DFT results

Calculations on the N-terminated (10-11) surface of epsilon-phase TaN containing one Mo-on-Ta point defect at a depth of 0.6 Å with rev-vdW-DF2 yield a h_Mo above the clean-surface top atomic plane of -0.63 Å, a distance of Mo from the ideal lattice position of 0.08 Å, a nearest Mo–N separation of 1.96 Å, a nearest Mo–Ta separation of 2.80 Å, a Bader charge on Mo of 1.06 e and a largest shift in a host atom's position of 0.06 Å.